DFT results

With r2SCAN, we obtain for KZnB3O6 (space group P-1) a me* of 0.59 mₑ.
With r2SCAN, we obtain for SiP2O7 (space group No. 14) a me* of 0.51 mₑ.
Calculations on VInLi2F6 (space group No. 1) with r2SCAN+U yield a me* of 37.00 mₑ.
With r2SCAN+rVV10, we obtain for PaKCs2Se4 (space group No. 10) a me* of 7.30 mₑ.
Calculations on CuCsBr3 (space group No. 20) with r2SCAN+rVV10 yield a me* of 6.80 mₑ.
Calculations on MoLi3Cl6 (space group No. 163) with r2SCAN+U yield a me* of 5.70 mₑ.
Calculations on SrCaAgSb (space group F-43m) with r2SCAN+rVV10 yield a me* of 0.17 mₑ.
Calculations on ScRb3Si2O7 (space group No. 194) with r2SCAN yield a me* of 0.66 mₑ.